crystal	space group	case	functional	result
Cd2S3SeZn2	No. 1	-	DFT-LDA	theoretical minimum vertical band gap 1.064 eV
Ga2Al2AsBi3	P3m1	on the lattice of Ga2Al2AsSb3	WC	theoretical band-gap energy 0.0 eV